Simulation summary

[r2SCAN+rVV10] KNbI3Cl3 (space group R3m): E(VB) − E(VB−1) = 0.00 eV
[r2SCAN] K6PbF8 (space group R-3, rhombohedral): E(VB) − E(VB−1) = 0.95 eV
[r2SCAN] Na4U3RuN8 (space group R-3m): E(VB) − E(VB−1) = 0.16 eV
[r2SCAN] YSc3(BO3)4 (space group P-1, triclinic): E(VB) − E(VB−1) = 0.03 eV
[r2SCAN+rVV10] N2S3O2 (space group C2/c): E(VB) − E(VB−1) = 0.55 eV
[r2SCAN] lanthanum orthotantalate (LaTaO4) (space group Pbca, orthorhombic): E(VB) − E(VB−1) = 0.00 eV
[r2SCAN] K2HoScS4 (space group P2/m, monoclinic): E(VB) − E(VB−1) = 0.01 eV
[r2SCAN] CaPdO3 (space group Pnma, orthorhombic): E(VB) − E(VB−1) = 0.00 eV
[r2SCAN] BaPr2In2O7 (space group P42/mnm, tetragonal): E(VB) − E(VB−1) = 0.00 eV
[r2SCAN] Ra2InSbO6 (space group Fm-3m, cubic): E(VB) − E(VB−1) = 0.00 eV
[r2SCAN] KTlSiF6 (space group P312, trigonal): E(VB) − E(VB−1) = 0.70 eV
[r2SCAN] BaCa2MgSi2O8 (space group P-3m1, trigonal): E(VB) − E(VB−1) = 0.13 eV